{"compound": "Al2Ca in the amorphous state", "system": "rapidly cooled from the liquid state", "method": "PBEsol", "remark": "a learned potential made the glass", "typical distance from Ca to the nearest Ca [Å]": 3.53, "typical distance from Ca to the nearest Al [Å]": 3.06, "typical distance from Al to the nearest Al [Å]": 2.64}